* orthorhombic Al3P2As [Pmn2_1]: DFT-PBEsol (remark: without LO-TO splitting) top optical phonon 448 cm⁻¹
* rhombohedral ScBS3 [R-3c]: PET-MAD-S 1.6 (machine-learned potential) (remark: without LO-TO splitting) top optical phonon 816 cm⁻¹